Calculated properties

compound  system  functional  remark  result
a-InGaZnO4 with 6.9 OH/nm²  reaction O-H* + O-SiH(NMe2)2* → (O)2SiH(NMe2)* + HNMe2 (later ligand exchange; following O-H* + SiH(NMe2)3 → O-SiH(NMe2)2* + HNMe2; the grafted Si is bonded to one O of the surface), periodic surface cell, 1.16 nm²  r²SCAN+rVV10  may be largely strain; one patch of a glass that a learned potential made  product-state bond length of the newly formed Si–O bond 1.62 Å
α-cristobalite SiO2 (101) with silanol number αOH = 4.9 nm⁻² (single silanols)  surface O atom (bonded to Si, and to Mo of the adsorbate; 0.1 Å above the adsorbate-free surface's top heavy atom) beside the adsorbed product of the step O-H* + MoOCl4 → O-MoOCl3* + HCl, areal coverage of 0.61 per square nanometer  HSE06 ΔSCF on r²SCAN+rVV10 geometries  its lab check passed, but had no case like this; the product may have lower forms  O 1s XPS peak position on a binding-energy scale zeroed at the adsorbate-free surface's vacuum level and calibrated with one measured line 538.12 eV; oxygen 1s core-electron binding energy shift (ΔCEBE) from the same level in the substrate 0.17 eV